[hybrid DFT (HSE06)] K4Li2AlGaP4 (I222), at 4 GPa: volume = 21 Å³/atom